Calculated properties

crystal  system  theory  remark  log₁₀[k∞(100 °C)/(cm³ molec⁻¹ s⁻¹)]  log₁₀[k∞(200 °C)/(cm³ molec⁻¹ s⁻¹)]  log₁₀[k∞(300 °C)/(cm³ molec⁻¹ s⁻¹)]  log₁₀[k∞(400 °C)/(cm³ molec⁻¹ s⁻¹)]
the gas-phase ligand exchange SiCl(CH3)3 + AlCl3 → SiCl2(CH3)2 + Al(CH3)Cl2  -  transition-state theory with Eckart tunneling on ωB97M-V//ωB97X-D3(BJ)  not checked against measurements  -33.1  -29.3  -26.8  -25.0
addition reaction Ir(acac)(g) + NH3(g) → IrH(acac)(NH2)(g)  acac: acetylacetonate  transition-state theory with Eckart tunneling on CCSD(T)//ωB97X-D3(BJ)  the same calculation in ωB97M-V missed its lab check on rates; in ωB97M-V at 300 °C it's limited by collisions, so only an upper bound; overstated, as the saddle lies below the reactants; may be far slower at low pressure; its basis overbinds saddles with such heavy atoms, so the barrier is probably too low  -9.3  -9.2  -9.2  -9.1
SiF4 + Si2H6 → SiH3SiF3 + SiH3F (silylation, gas phase)  -  transition-state theory with Eckart tunneling on CCSD(T)//ωB97X-D3(BJ)  not checked against measurements  -50.6  -42.8  -37.7  -34.1
metathesis reaction AlH(CH3)2 + SiH2I2 → AlH(CH3)I + SiH2ICH3 in the gas phase  -  transition-state theory with Eckart tunneling on r2SCAN-D4//ωB97X-D3(BJ)  not checked against measurements  -25.5  -23.3  -21.9  -20.8
abstraction reaction ZrF4 + CH3 → ZrF3 + CH3F in the gas phase  -  transition-state theory with Eckart tunneling on CCSD(T)//ωB97X-D3(BJ)  not checked against measurements; its basis overbinds saddles with such heavy atoms, so the barrier is probably too low  -42.2  -35.9  -31.7  -28.7
gas-phase reaction SiCl(CH3)3 + SiH(NH2)3 → SiH(CH3)3 + SiCl(NH2)3  second reactant: a molecular model of a hydride on nitride; surface modeled: silicon nitride  transition-state theory with Eckart tunneling on r2SCAN-D4//ωB97X-D3(BJ)  not checked against measurements  -34.5  -30.4  -27.7  -25.9
metathesis reaction AlH(CH3)2 + Si2H6 → AlH2(CH3) + CH3SiH2SiH3 in the gas phase  -  transition-state theory with Eckart tunneling on ωB97M-V//ωB97X-D3(BJ)  not checked against measurements  -28.0  -25.2  -23.4  -22.0
homogeneous gas-phase ligand metathesis MoF6 + SiH3N(CH3)2 → Mo(N(CH3)2)F5 + SiH3F  -  transition-state theory with Eckart tunneling on PW6B95-D3(BJ)//ωB97X-D3(BJ)  not checked against measurements; overstated, as the saddle lies below the reactants  -15.4  -15.6  -15.6  -15.6